| compound | symmetry | system | theory | remark | result |
|---|---|---|---|---|---|
| InGaZnO4 | P2/m | Si on Ga's site next to Zn on Ga's site, Ga and Zn ordered in rows, charge +1, spin 1/2, about C1 symmetry, nucleus: Zn with 5 O at 1.95 to 2.17 Å, part of the defect, 2.15 Å from the atom with the most spin | DD-PBE0 on HSE06 geometries | the sign means little, as η is near 1 | CQ(⁶⁷Zn) 19.0 MHz |
| wurtzite ZnO | P63mc | Mn on Zn's site, charge +1, spin 2, about Cs symmetry, nucleus: Zn with 4 O at 1.95 to 2.02 Å, 3.26 Å from the atom with the most spin, mean of 2 alike | DFT-HSE06 | - | CQ(⁶⁷Zn) 10.5 MHz; EFG asymmetry parameter η 0.25; N↑ − N↓ in the atom's Voronoi cell 0.005 electrons; PAW-sphere s spin population of the atom 0.002 electrons; p-orbital spin population in the atom's PAW sphere 0.002 electrons; integrated d spin density inside the atomic PAW sphere 0.001 electrons |